{"compound": "monoclinic hafnium(IV) oxide", "space_group": "P21/c, monoclinic", "system": "point defect B_{i}, total magnetic moment 0 μB for q = +1 and 1 μB for q = 0", "method": "DD-r2SCAN", "remark": "one charge is never the lowest (negative U); the host also self-traps holes; such values missed their lab check", "vertical transition energy for radiative hole capture, initial charge state 0 [eV]": 3.91}